Simulation summary

## La2PdAl2(110) slab [No. 12], 8.4 Å thick layer
r²SCAN results
mean NN distance: 2.690 Å
vertical distance between the film's topmost and bottommost nuclei: 7.452 Å
shortest interatomic distance: 2.439 Å

## beta-indium monoselenide, Ta on the In site (TaIn), on 1 of 16 sublattice sites
GGA-PBEsol results
remark: doubtful: the moment doesn't fit the electron count, so bands are partly filled on this k-mesh
cell spin magnetic moment: 1.778 Bohr magnetons
maximum atom-resolved spin moment: 1.528 Bohr magnetons